Simulation summary

Sr4BiAsO [I4mm], gap: HSE06, wavelength: 589, thickness: 500 by r2SCAN with spin-orbit coupling, by independent particles and with the shift to HSE06's gap, at long wavelengths → independent-particle refractive index with SOC in the long-wavelength limit 2.73, Δn(ω→0) (IPA+SOC) 0.076